First-principles data

| formula | system | theory | remark | result |
|---|---|---|---|---|
| an isolated pair of neutral Ga and Bi atoms | lowest electronic state found, head-on collision, by centre-of-mass energy | scalar-relativistic PBE0 | not checked against measurements | distance of closest approach (at 300 eV) 0.931 Å; distance of closest approach (at 1000 eV) 0.689 Å; distance of closest approach (at 3000 eV) 0.506 Å |
| isolated Mg⁰–Hf⁰ atom pair | energies in the center-of-mass system, collision at zero impact parameter, lowest state found | scalar-relativistic r2SCAN | not checked against measurements | distance of closest approach (at 300 eV) 0.755 Å; distance of closest approach (at 1000 eV) 0.536 Å; distance of closest approach (at 3000 eV) 0.3693 Å |
| isolated Ar⁰–Rh⁰ atom pair | energies in the center-of-mass system, collision at zero impact parameter, lowest state found | scalar-relativistic r2SCAN | not checked against measurements | distance of closest approach (at 1 eV) 2.034 Å; distance of closest approach (at 3 eV) 1.813 Å; distance of closest approach (at 10 eV) 1.561 Å; distance of closest approach (at 30 eV) 1.303 Å; distance of closest approach (at 100 eV) 1.025 Å; distance of closest approach (at 300 eV) 0.801 Å |
| isolated Na⁰–V⁰ atom pair | energies in the center-of-mass system, collision at zero impact parameter, lowest state found | scalar-relativistic PBE0 | not checked against measurements | distance of closest approach (at 1 eV) 1.999 Å; distance of closest approach (at 3 eV) 1.737 Å; distance of closest approach (at 10 eV) 1.405 Å; distance of closest approach (at 30 eV) 1.148 Å; distance of closest approach (at 100 eV) 0.861 Å; distance of closest approach (at 300 eV) 0.606 Å |
| an isolated pair of neutral K and Lu atoms | lowest electronic state found, head-on collision, by centre-of-mass energy | scalar-relativistic r2SCAN | not checked against measurements | distance of closest approach (at 1000 eV) 0.595 Å; distance of closest approach (at 3000 eV) 0.4247 Å |
| an isolated pair of neutral Ar and Ga atoms | lowest electronic state found, head-on collision, by centre-of-mass energy | scalar-relativistic r2SCAN | not checked against measurements | distance of closest approach (at 1 eV) 2.225 Å; distance of closest approach (at 3 eV) 1.907 Å; distance of closest approach (at 10 eV) 1.570 Å; distance of closest approach (at 30 eV) 1.282 Å; distance of closest approach (at 100 eV) 0.975 Å; distance of closest approach (at 300 eV) 0.722 Å |
| an isolated pair of neutral Mn and Fe atoms | lowest electronic state found, head-on collision, by centre-of-mass energy | scalar-relativistic LDA | not checked against measurements | distance of closest approach (at 1000 eV) 0.511 Å; distance of closest approach (at 3000 eV) 0.3542 Å |
| isolated H⁰–Hg⁰ atom pair | energies in the center-of-mass system, collision at zero impact parameter, lowest state found | scalar-relativistic PBE0 | not checked against measurements | distance of closest approach (at 1 eV) 1.328 Å; distance of closest approach (at 3 eV) 1.193 Å; distance of closest approach (at 10 eV) 0.990 Å; distance of closest approach (at 30 eV) 0.778 Å; distance of closest approach (at 100 eV) 0.556 Å; distance of closest approach (at 300 eV) 0.3813 Å |
| isolated Mo⁰–Bi⁰ atom pair | energies in the center-of-mass system, collision at zero impact parameter, lowest state found | scalar-relativistic r2SCAN | not checked against measurements | distance of closest approach (at 300 eV) 1.003 Å; distance of closest approach (at 1000 eV) 0.749 Å; distance of closest approach (at 3000 eV) 0.547 Å |
| isolated Si⁰–In⁰ atom pair | energies in the center-of-mass system, collision at zero impact parameter, lowest state found | scalar-relativistic MP2 | not checked against measurements | distance of closest approach (at 1000 eV) 0.544 Å; distance of closest approach (at 3000 eV) 0.3692 Å |
| isolated Cl⁰–Ag⁰ atom pair | energies in the center-of-mass system, collision at zero impact parameter, lowest state found | scalar-relativistic LDA | not checked against measurements | distance of closest approach (at 1 eV) 1.677 Å; distance of closest approach (at 3 eV) 1.614 Å; distance of closest approach (at 10 eV) 1.470 Å; distance of closest approach (at 30 eV) 1.270 Å; distance of closest approach (at 100 eV) 1.015 Å; distance of closest approach (at 300 eV) 0.797 Å |
| isolated Sn⁰–La⁰ atom pair | energies in the center-of-mass system, collision at zero impact parameter, lowest state found | scalar-relativistic r2SCAN | not checked against measurements | distance of closest approach (at 300 eV) 1.006 Å; distance of closest approach (at 1000 eV) 0.739 Å; distance of closest approach (at 3000 eV) 0.533 Å |
| isolated Br⁰–Pt⁰ atom pair | energies in the center-of-mass system, collision at zero impact parameter, lowest state found | scalar-relativistic ωB97M-V | not checked against measurements; lacks spin-orbit coupling, which matters here | distance of closest approach (at 1 eV) 1.815 Å; distance of closest approach (at 3 eV) 1.744 Å; distance of closest approach (at 10 eV) 1.603 Å; distance of closest approach (at 30 eV) 1.411 Å; distance of closest approach (at 100 eV) 1.165 Å |
| isolated Sc⁰–Tc⁰ atom pair | energies in the center-of-mass system, collision at zero impact parameter, lowest state found | scalar-relativistic CCSD(T) | not checked against measurements; less sure, as one determinant describes the pair poorly | distance of closest approach (at 1 eV) 1.629 Å |
| isolated Ne⁰–Mn⁰ atom pair | energies in the center-of-mass system, collision at zero impact parameter, lowest state found | scalar-relativistic LDA | not checked against measurements | distance of closest approach (at 1000 eV) 0.4022 Å; distance of closest approach (at 3000 eV) 0.2537 Å |
| an isolated pair of neutral Ne and Ti atoms | lowest electronic state found, head-on collision, by centre-of-mass energy | scalar-relativistic LDA | not checked against measurements | distance of closest approach (at 1 eV) 1.785 Å; distance of closest approach (at 3 eV) 1.570 Å; distance of closest approach (at 10 eV) 1.324 Å; distance of closest approach (at 30 eV) 1.088 Å; distance of closest approach (at 100 eV) 0.803 Å; distance of closest approach (at 300 eV) 0.586 Å |
| isolated K⁰–Os⁰ atom pair | energies in the center-of-mass system, collision at zero impact parameter, lowest state found | scalar-relativistic MP2 | not checked against measurements; lacks spin-orbit coupling, which matters here | distance of closest approach (at 1 eV) 2.063 Å; distance of closest approach (at 3 eV) 1.832 Å; distance of closest approach (at 10 eV) 1.571 Å; distance of closest approach (at 30 eV) 1.340 Å; distance of closest approach (at 100 eV) 1.070 Å |
| an isolated pair of neutral Nb and Os atoms | lowest electronic state found, head-on collision, by centre-of-mass energy | scalar-relativistic PBE0 | not checked against measurements; lacks spin-orbit coupling, which matters here | distance of closest approach (at 1 eV) 1.647 Å; distance of closest approach (at 3 eV) 1.605 Å; distance of closest approach (at 10 eV) 1.507 Å; distance of closest approach (at 30 eV) 1.361 Å; distance of closest approach (at 100 eV) 1.152 Å |
| isolated He⁰–Rh⁰ atom pair | energies in the center-of-mass system, collision at zero impact parameter, lowest state found | scalar-relativistic CCSD(T) | not checked against measurements; less sure, as one determinant describes the pair poorly | distance of closest approach (at 3 eV) 1.298 Å |
| an isolated pair of neutral Ca and Sr atoms | lowest electronic state found, head-on collision, by centre-of-mass energy | scalar-relativistic r2SCAN | not checked against measurements | distance of closest approach (at 1000 eV) 0.555 Å; distance of closest approach (at 3000 eV) 0.3816 Å |
| isolated O⁰–Ir⁰ atom pair | energies in the center-of-mass system, collision at zero impact parameter, lowest state found | scalar-relativistic LDA | not checked against measurements; lacks spin-orbit coupling, which matters here | distance of closest approach (at 1 eV) 1.282 Å; distance of closest approach (at 3 eV) 1.253 Å; distance of closest approach (at 10 eV) 1.179 Å; distance of closest approach (at 30 eV) 1.054 Å; distance of closest approach (at 100 eV) 0.865 Å |
| an isolated pair of neutral Cu and Os atoms | lowest electronic state found, head-on collision, by centre-of-mass energy | scalar-relativistic MP2 | not checked against measurements; lacks spin-orbit coupling, which matters here; less sure, as one determinant describes the pair poorly | distance of closest approach (at 3 eV) 1.759 Å; distance of closest approach (at 10 eV) 1.566 Å |
| isolated Se⁰–Pb⁰ atom pair | energies in the center-of-mass system, collision at zero impact parameter, lowest state found | scalar-relativistic MP2 | not checked against measurements; lacks spin-orbit coupling, which matters here | distance of closest approach (at 1 eV) 1.860 Å; distance of closest approach (at 3 eV) 1.800 Å; distance of closest approach (at 10 eV) 1.660 Å; distance of closest approach (at 30 eV) 1.459 Å; distance of closest approach (at 100 eV) 1.192 Å |
| isolated Al⁰–Br⁰ atom pair | energies in the center-of-mass system, collision at zero impact parameter, lowest state found | scalar-relativistic ωB97M-V | not checked against measurements | distance of closest approach (at 1000 eV) 0.4889 Å; distance of closest approach (at 3000 eV) 0.3205 Å |